Crystal & Space group & System & Method & Remark & Result \\
\hline
tetragonal Y4AsSe3 & I4/mmm & phosphorus incorporated on the selenium sublattice (site 1 of 2), sublattice concentration 1/12 & SOGGA11 & - & DOS near EF (about ±0.4 eV) 0.398 states/eV per atom \\
rhombohedral ZnInAsTe & R3m & - & PET-OMat-S (machine-learned potential) & - & heat of formation -0.35 eV/atom \\
cubic intermetallic ScZrRuCo & F-43m & - & HSE06 & doubtful: it includes the strain energy of another functional's geometry & heat of formation -0.52 eV/atom \\
Sc3Pd2Ge4 & C2/m & As substituting for Ge (9-fold site), 1 in 12 & r2SCAN+D3(BJ) & - & DOS near EF (about ±0.4 eV) 0.326 states/eV per atom \\
Ti3Se3S2Te & Cm & - & HSE06+D3(BJ) & - & DOS near EF (about ±0.4 eV) 0.183 states/eV per atom \\
tetragonal ordered K0.5Rb0.5CaAs & P4mm & - & PBEsol & - & optical absorption threshold at 10 per micron 2.129 eV; R(589 nm) 30.02 %; real refractive index (589 nm) 3.361; k (589 nm) 0.441; real refractive index (193 nm) 1.096; k (193 nm) 1.057 \\
SrInBi2 & P4/mmm & neutral Bi vacancy, 32-atom cell, from the pure elements & r2SCAN & doubtful & formation energy E_f 0.63 eV \\
orthorhombic potassium sodium iron oxide K2NaFeO3 & Cmme & bromine incorporated on the oxygen sublattice (next to 1 Fe), sublattice concentration 1/12 & AM05 & - & total magnetic moment per cell 1 μ_B; maximum spin magnetic moment on a single atom 3.585 μ_B \\